Calculated properties

Formula  Symmetry  System  Functional  Remark  Result
cubic AlAs  No. 216  primary Al recoil, 144-atom simulation box at 0 K, individual trajectory at recoil energy 9.95 eV, 4 bonded As neighbours, impulse along [0.34 0.92 -1] at 49° to the direction towards one of them, Al atom 3.9 Å forward along the recoil axis and 1.0 Å off it  HSE06 on r²SCAN geometries  not checked against measurements  energy stored in the relaxed damage 5.48 eV
layered hexagonal (held flat) GaN with Mg on 25% of the cation sites and Sn on 25% of the cation sites  -  stress-free, one quasi-random Ga24Mg12Sn12N48 cell  PBEsol  not checked against measurements  lattice constant a 3.484 Å; lattice constant c 4.628 Å